DFT results

1. MgW₄O₁₂ [P1, no. 1]: r2SCAN+U bare plasma frequency ωpl 2.54 eV, √⟨v_F²⟩ 5.88 ×10⁵ m/s, bulk resistivity × electron mean free path 45.6 ×10⁻¹⁶ Ω m², lowest free-carrier plasma energy 1.93 eV, Drude plasma energy (maximum over directions) 2.86 eV, product of resistivity and electron mean free path along the most favourable axis 36.8 ×10⁻¹⁶ Ω m²
2. TiRhAs [P-62m]: r2SCAN meta-GGA bare plasma frequency ωpl 1.66 eV, √⟨v_F²⟩ 1.97 ×10⁵ m/s, bulk resistivity × electron mean free path 37.1 ×10⁻¹⁶ Ω m², lowest free-carrier plasma energy 1.61 eV, Drude plasma energy (maximum over directions) 1.77 eV, product of resistivity and electron mean free path along the most favourable axis 32.8 ×10⁻¹⁶ Ω m²
3. Ti₂IrZn [P4/mmm, no. 123]: r2SCAN meta-GGA bare plasma frequency ωpl 4.44 eV, √⟨v_F²⟩ 3.97 ×10⁵ m/s, bulk resistivity × electron mean free path 10.6 ×10⁻¹⁶ Ω m², lowest free-carrier plasma energy 3.78 eV, Drude plasma energy (maximum over directions) 5.52 eV, product of resistivity and electron mean free path along the most favourable axis 7.91 ×10⁻¹⁶ Ω m²
4. Ba₂Ni₂Zn₇ [P1̄, no. 2]: r2SCAN meta-GGA bare plasma frequency ωpl 3.00 eV, √⟨v_F²⟩ 4.03 ×10⁵ m/s, bulk resistivity × electron mean free path 23.8 ×10⁻¹⁶ Ω m², lowest free-carrier plasma energy 2.05 eV, Drude plasma energy (maximum over directions) 3.47 eV, product of resistivity and electron mean free path along the most favourable axis 18.1 ×10⁻¹⁶ Ω m²
5. LaNiSn [C2/m, no. 12]: r2SCAN meta-GGA bare plasma frequency ωpl 3.38 eV, √⟨v_F²⟩ 3.81 ×10⁵ m/s, bulk resistivity × electron mean free path 17.6 ×10⁻¹⁶ Ω m², lowest free-carrier plasma energy 3.25 eV, Drude plasma energy (maximum over directions) 3.55 eV, product of resistivity and electron mean free path along the most favourable axis 15.7 ×10⁻¹⁶ Ω m²
6. Pd₈In₂Al [Immm, no. 71]: r2SCAN meta-GGA bare plasma frequency ωpl 4.88 eV, √⟨v_F²⟩ 7.14 ×10⁵ m/s, bulk resistivity × electron mean free path 15.7 ×10⁻¹⁶ Ω m², lowest free-carrier plasma energy 4.32 eV, Drude plasma energy (maximum over directions) 5.35 eV, product of resistivity and electron mean free path along the most favourable axis 13.7 ×10⁻¹⁶ Ω m²
7. Rh₄IrPt₄ [I4/mmm, no. 139]: r2SCAN meta-GGA bare plasma frequency ωpl 7.24 eV, √⟨v_F²⟩ 4.18 ×10⁵ m/s, bulk resistivity × electron mean free path 4.24 ×10⁻¹⁶ Ω m², lowest free-carrier plasma energy 7.21 eV, Drude plasma energy (maximum over directions) 7.30 eV, product of resistivity and electron mean free path along the most favourable axis 4.12 ×10⁻¹⁶ Ω m²
8. VZnAl₂ [I4̄m2, no. 119]: r2SCAN meta-GGA bare plasma frequency ωpl 3.80 eV, √⟨v_F²⟩ 4.89 ×10⁵ m/s, bulk resistivity × electron mean free path 17.8 ×10⁻¹⁶ Ω m², lowest free-carrier plasma energy 3.68 eV, Drude plasma energy (maximum over directions) 4.04 eV, product of resistivity and electron mean free path along the most favourable axis 14.8 ×10⁻¹⁶ Ω m²
9. Sr₃Ca₄ [Immm, no. 71]: r2SCAN meta-GGA bare plasma frequency ωpl 3.20 eV, √⟨v_F²⟩ 4.26 ×10⁵ m/s, bulk resistivity × electron mean free path 22.4 ×10⁻¹⁶ Ω m², lowest free-carrier plasma energy 2.99 eV, Drude plasma energy (maximum over directions) 3.32 eV, product of resistivity and electron mean free path along the most favourable axis 21.3 ×10⁻¹⁶ Ω m²
10. Pd3Ag2Sn [Cmmm]: r2SCAN meta-GGA bare plasma frequency ωpl 5.62 eV, √⟨v_F²⟩ 9.02 ×10⁵ m/s, bulk resistivity × electron mean free path 14.6 ×10⁻¹⁶ Ω m², lowest free-carrier plasma energy 4.45 eV, Drude plasma energy (maximum over directions) 7.03 eV, product of resistivity and electron mean free path along the most favourable axis 9.72 ×10⁻¹⁶ Ω m²
11. TaCo₄Zn₃ [I4/mmm, no. 139]: r2SCAN meta-GGA bare plasma frequency ωpl 2.54 eV, √⟨v_F²⟩ 2.88 ×10⁵ m/s, bulk resistivity × electron mean free path 23.7 ×10⁻¹⁶ Ω m², lowest free-carrier plasma energy 1.71 eV, Drude plasma energy (maximum over directions) 2.87 eV, product of resistivity and electron mean free path along the most favourable axis 19.7 ×10⁻¹⁶ Ω m²
12. Pd5Pt5Cu2 [C2/m]: r2SCAN meta-GGA bare plasma frequency ωpl 4.58 eV, √⟨v_F²⟩ 3.13 ×10⁵ m/s, bulk resistivity × electron mean free path 9.15 ×10⁻¹⁶ Ω m², lowest free-carrier plasma energy 4.01 eV, Drude plasma energy (maximum over directions) 4.94 eV, product of resistivity and electron mean free path along the most favourable axis 7.85 ×10⁻¹⁶ Ω m²
13. YIn2Sn [I-4m2]: r2SCAN meta-GGA bare plasma frequency ωpl 5.41 eV, √⟨v_F²⟩ 8.15 ×10⁵ m/s, bulk resistivity × electron mean free path 14.7 ×10⁻¹⁶ Ω m², lowest free-carrier plasma energy 5.08 eV, Drude plasma energy (maximum over directions) 5.56 eV, product of resistivity and electron mean free path along the most favourable axis 14.2 ×10⁻¹⁶ Ω m²
14. Sc₄GeC₂Sb [P6̄m2, no. 187]: r2SCAN meta-GGA bare plasma frequency ωpl 4.69 eV, √⟨v_F²⟩ 6.75 ×10⁵ m/s, bulk resistivity × electron mean free path 18.5 ×10⁻¹⁶ Ω m², lowest free-carrier plasma energy 0.95 eV, Drude plasma energy (maximum over directions) 5.70 eV, product of resistivity and electron mean free path along the most favourable axis 12.8 ×10⁻¹⁶ Ω m²
15. TaVS₄ [P2/m, no. 10]: r2SCAN+rVV10 bare plasma frequency ωpl 1.94 eV, √⟨v_F²⟩ 3.02 ×10⁵ m/s, bulk resistivity × electron mean free path 42.9 ×10⁻¹⁶ Ω m², lowest free-carrier plasma energy 0.53 eV, Drude plasma energy (maximum over directions) 3.12 eV, product of resistivity and electron mean free path along the most favourable axis 17.5 ×10⁻¹⁶ Ω m²
16. YScZr₂N₄ [Imma, no. 74]: r2SCAN meta-GGA bare plasma frequency ωpl 5.61 eV, √⟨v_F²⟩ 8.08 ×10⁵ m/s, bulk resistivity × electron mean free path 13.2 ×10⁻¹⁶ Ω m², lowest free-carrier plasma energy 5.43 eV, Drude plasma energy (maximum over directions) 5.78 eV, product of resistivity and electron mean free path along the most favourable axis 12.6 ×10⁻¹⁶ Ω m²
17. Pd₂Cu₂P [Ccc2, no. 37]: r2SCAN meta-GGA bare plasma frequency ωpl 3.28 eV, √⟨v_F²⟩ 3.93 ×10⁵ m/s, bulk resistivity × electron mean free path 19.2 ×10⁻¹⁶ Ω m², lowest free-carrier plasma energy 2.25 eV, Drude plasma energy (maximum over directions) 3.72 eV, product of resistivity and electron mean free path along the most favourable axis 14.9 ×10⁻¹⁶ Ω m²
18. BaCu₂Bi₂ [P4/nmm, no. 129]: r2SCAN+rVV10 bare plasma frequency ωpl 4.39 eV, √⟨v_F²⟩ 7.67 ×10⁵ m/s, bulk resistivity × electron mean free path 21.2 ×10⁻¹⁶ Ω m², lowest free-carrier plasma energy 2.21 eV, Drude plasma energy (maximum over directions) 5.14 eV, product of resistivity and electron mean free path along the most favourable axis 15.9 ×10⁻¹⁶ Ω m²
19. LaYPd₄Ga₂ [P6̄m2, no. 187]: r2SCAN meta-GGA bare plasma frequency ωpl 4.73 eV, √⟨v_F²⟩ 5.94 ×10⁵ m/s, bulk resistivity × electron mean free path 13.9 ×10⁻¹⁶ Ω m², lowest free-carrier plasma energy 3.23 eV, Drude plasma energy (maximum over directions) 5.33 eV, product of resistivity and electron mean free path along the most favourable axis 11.3 ×10⁻¹⁶ Ω m²
20. Ag₃Au₆In [P2₁/m, no. 11]: r2SCAN meta-GGA bare plasma frequency ωpl 6.92 eV, √⟨v_F²⟩ 10.8 ×10⁵ m/s, bulk resistivity × electron mean free path 11.7 ×10⁻¹⁶ Ω m², lowest free-carrier plasma energy 6.55 eV, Drude plasma energy (maximum over directions) 7.17 eV, product of resistivity and electron mean free path along the most favourable axis 10.8 ×10⁻¹⁶ Ω m²
21. Ta₂Ni₃Si [R3̄m, no. 166]: r2SCAN meta-GGA bare plasma frequency ωpl 3.62 eV, √⟨v_F²⟩ 3.68 ×10⁵ m/s, bulk resistivity × electron mean free path 14.7 ×10⁻¹⁶ Ω m², lowest free-carrier plasma energy 3.37 eV, Drude plasma energy (maximum over directions) 4.07 eV, product of resistivity and electron mean free path along the most favourable axis 11.8 ×10⁻¹⁶ Ω m²
22. BiMnSn₂Se₅ [Cmc2₁, no. 36]: r2SCAN+rVV10 bare plasma frequency ωpl 1.40 eV, √⟨v_F²⟩ 2.47 ×10⁵ m/s, bulk resistivity × electron mean free path 65.9 ×10⁻¹⁶ Ω m², lowest free-carrier plasma energy 1.02 eV, Drude plasma energy (maximum over directions) 1.87 eV, product of resistivity and electron mean free path along the most favourable axis 39.8 ×10⁻¹⁶ Ω m²
23. NbGa [Cmcm]: r2SCAN meta-GGA bare plasma frequency ωpl 3.08 eV, √⟨v_F²⟩ 5.07 ×10⁵ m/s, bulk resistivity × electron mean free path 28.2 ×10⁻¹⁶ Ω m², lowest free-carrier plasma energy 2.68 eV, Drude plasma energy (maximum over directions) 3.27 eV, product of resistivity and electron mean free path along the most favourable axis 25.6 ×10⁻¹⁶ Ω m²
24. TiIr₂Pd [P4/mmm, no. 123]: r2SCAN meta-GGA bare plasma frequency ωpl 5.44 eV, √⟨v_F²⟩ 5.77 ×10⁵ m/s, bulk resistivity × electron mean free path 10.1 ×10⁻¹⁶ Ω m², lowest free-carrier plasma energy 4.78 eV, Drude plasma energy (maximum over directions) 5.74 eV, product of resistivity and electron mean free path along the most favourable axis 9.13 ×10⁻¹⁶ Ω m²
25. SrCa₂Ni₂ [C2/c, no. 15]: r2SCAN meta-GGA bare plasma frequency ωpl 2.32 eV, √⟨v_F²⟩ 2.92 ×10⁵ m/s, bulk resistivity × electron mean free path 30.1 ×10⁻¹⁶ Ω m², lowest free-carrier plasma energy 2.15 eV, Drude plasma energy (maximum over directions) 2.50 eV, product of resistivity and electron mean free path along the most favourable axis 25.8 ×10⁻¹⁶ Ω m²
26. La₄InBiN [Cmcm, no. 63]: r2SCAN+rVV10 bare plasma frequency ωpl 1.77 eV, √⟨v_F²⟩ 2.23 ×10⁵ m/s, bulk resistivity × electron mean free path 39.3 ×10⁻¹⁶ Ω m², lowest free-carrier plasma energy 1.56 eV, Drude plasma energy (maximum over directions) 2.10 eV, product of resistivity and electron mean free path along the most favourable axis 28.6 ×10⁻¹⁶ Ω m²
27. MoAlB₄ [Immm, no. 71]: r2SCAN meta-GGA bare plasma frequency ωpl 5.31 eV, √⟨v_F²⟩ 5.88 ×10⁵ m/s, bulk resistivity × electron mean free path 11.4 ×10⁻¹⁶ Ω m², lowest free-carrier plasma energy 4.41 eV, Drude plasma energy (maximum over directions) 6.15 eV, product of resistivity and electron mean free path along the most favourable axis 8.96 ×10⁻¹⁶ Ω m²
28. Zr₂GaSn [P2₁/m, no. 11]: r2SCAN meta-GGA bare plasma frequency ωpl 3.40 eV, √⟨v_F²⟩ 4.70 ×10⁵ m/s, bulk resistivity × electron mean free path 20.5 ×10⁻¹⁶ Ω m², lowest free-carrier plasma energy 2.46 eV, Drude plasma energy (maximum over directions) 4.49 eV, product of resistivity and electron mean free path along the most favourable axis 11.8 ×10⁻¹⁶ Ω m²
29. ScTaRu₂ [Fm3̄m, no. 225]: r2SCAN meta-GGA bare plasma frequency ωpl 2.63 eV, √⟨v_F²⟩ 6.60 ×10⁵ m/s, bulk resistivity × electron mean free path 48.8 ×10⁻¹⁶ Ω m²
30. MgRhSi₂ [Cmcm, no. 63]: r2SCAN meta-GGA bare plasma frequency ωpl 4.76 eV, √⟨v_F²⟩ 6.82 ×10⁵ m/s, bulk resistivity × electron mean free path 15.8 ×10⁻¹⁶ Ω m², lowest free-carrier plasma energy 3.86 eV, Drude plasma energy (maximum over directions) 5.46 eV, product of resistivity and electron mean free path along the most favourable axis 12.0 ×10⁻¹⁶ Ω m²
31. LaScAg [P4/nmm, no. 129]: r2SCAN meta-GGA bare plasma frequency ωpl 3.24 eV, √⟨v_F²⟩ 3.41 ×10⁵ m/s, bulk resistivity × electron mean free path 16.8 ×10⁻¹⁶ Ω m², lowest free-carrier plasma energy 2.91 eV, Drude plasma energy (maximum over directions) 3.83 eV, product of resistivity and electron mean free path along the most favourable axis 13.1 ×10⁻¹⁶ Ω m²
32. Mo₃Cr₃Ge₂ [Pmm2, no. 25]: r2SCAN meta-GGA bare plasma frequency ωpl 3.94 eV, √⟨v_F²⟩ 3.80 ×10⁵ m/s, bulk resistivity × electron mean free path 12.8 ×10⁻¹⁶ Ω m², lowest free-carrier plasma energy 3.63 eV, Drude plasma energy (maximum over directions) 4.32 eV, product of resistivity and electron mean free path along the most favourable axis 11.3 ×10⁻¹⁶ Ω m²